Computed values

β-Ga2O3(010) slab with a fluorinated surface holding 11.6 F per nm², ligand transfer F* + TiCl4 → Cl* + TiFCl3, which hands Cl to a top Ga atom (originally bonded to 3 F and 2 O), 1.37 nm² surface cell by r2SCAN+rVV10 (remark: the surface is metastable, as it has a lower form) → r(Cl–Ga) for the newly formed bond, product 2.35 Å